With PBEsol, we obtain for monoclinic ZnGa2Po2Te2 (C2) a mean distance from Po to its 3 nearest neighbours of 2.732 Å and a mean distance from Te to its 3 nearest neighbours of 2.649 Å.